First-principles data

TASK run on oxygen-vacancy–chlorine complex near the interface of an amorphous HfO2 film on amorphous SiO2, 1.2 angstroms inside the HfO2 (amorphous) from interface 1 (remark: one site in one model; the glass itself may hold the carrier; includes a wider rearrangement of the stack; the same calculation in HSE06 missed its lab check) finished: transition level above valence band of amorphous HfO2 (+1/-1) = 4.56 eV